DFT results

When RhMo2Te4 (P-1) is calculated with r2SCAN+rVV10, the ΔHf is -0.34 eV/atom. We ran r2SCAN+rVV10 on YMg3AsP2 (P3m1) and found that its ΔHf is -1.07 eV/atom.